Calculated properties

ωB97X-D3(BJ) predicts that an intermediate in the gas-phase ligand-exchange reaction Ga(C$_{2}$H$_{5}$)$_{3}$ + Ga(CH$_{3}$)$_{3}$ → Ga(C$_{2}$H$_{5}$)$_{2}$(CH$_{3}$) + Ga(C$_{2}$H$_{5}$)(CH$_{3}$)$_{2}$ (off-pathway species, S = 0, with both reactant-side and product-side bonds) has a Ga-C distance (shorter bond that the reaction breaks) of 2.10 Å, a Ga-C Mayer bond order (shorter bond that the reaction breaks) of 0.70, a Ga-C distance (longer bond that the reaction breaks) of 2.11 Å, a Ga-C Mayer bond order (longer bond that the reaction breaks) of 0.69, a Ga-C distance (shorter bond that the reaction forms) of 2.32 Å and a Ga-C Mayer bond order (shorter bond that the reaction forms) of 0.39.
ωB97X-D3(BJ) gives the metathesis reaction GaH(C$_{2}$H$_{5}$)$_{2}$ + SiH$_{4}$ → GaH$_{2}$(C$_{2}$H$_{5}$) + SiH$_{3}$CH$_{2}$CH$_{3}$ in the gas phase a Ga-C distance (reacting bond in the first reactant) of 1.97 Å, a Ga-C Mayer bond order (reacting bond in the first reactant) of 1.01, a Hirshfeld charge on the Ga in the first reactant of 0.46 e, a Si-H distance (reacting bond in the second reactant) of 1.48 Å, a Si-H Mayer bond order (reacting bond in the second reactant) of 0.96 and a Hirshfeld charge on the Si in the second reactant of 0.29 e.
ωB97X-D3(BJ) predicts that the transition state for gas-phase ligand exchange between Ga(CH$_{3}$)$_{3}$ and BBr$_{3}$ to give Ga(CH$_{3}$)$_{2}$Br and BBr$_{2}$CH$_{3}$ (on the singlet surface) has a Ga-C distance (breaking bond) of 2.04 Å, a Ga-C Mayer bond order (breaking bond) of 0.82, a B-Br distance (breaking bond) of 1.96 Å, a B-Br Mayer bond order (breaking bond) of 1.13, a Ga-Br distance (forming bond) of 2.69 Å and a Ga-Br Mayer bond order (forming bond) of 0.24.